Within DD-RSH-CAM, Cr_{Ga} in ordered Ga0.5Al0.5Sb (space group #115) (an ordered alloy) (remark: this method missed its lab check) is found to have a most positive stable charge of 0.00 e and a lowest stable defect charge state of -1 e.
Br_{Te} in rhombohedral Sb2Te3 (on the 3a site with 6 Sb neighbours at a mean 3.17 Å) was studied in hybrid DFT (HSE06) (remark: this method missed its lab check), where its most positive stable charge equals 1 e and its lowest stable defect charge state equals 0.00 e.